First-principles data

(001) rutile hafnium oxide surface, d_slab = 6.4 Å by GGA-PBEsol (remark: doubtful: it includes the strain energy of another functional's geometry) -> surface energy 1.90 J/m2
GeSSe in P3m1, sheet, 3 layers by HSE06+D3(BJ) (remark: doubtful: the step to a band edge, which was taken from another method's bands, may not hold here) -> theoretical smallest direct gap 1.040 eV
TiMo in Cmmm by GGA-PBE (remark: doubtful: it includes the strain energy of another functional's geometry) -> energy of formation -0.07 eV/atom
Nb2W3S5Se5 in Cm, nanosheet, 1 ML by optB88-vdW -> theoretical smallest direct gap 0.231 eV